First-principles data

Formula  System  Functional  Remark  Molecular H-H bond length [Å]  Maximal single-atom displacement in the host sheet [Å]  Total spin magnetic moment [Bohr magnetons]
single H2 on free-standing 1L 1H-MoS2 (one molecule) with one Mo and all six of its S neighbours missing  in its physisorption well  r2SCAN+rVV10  the molecule can also react with the sheet  0.744  0.00  6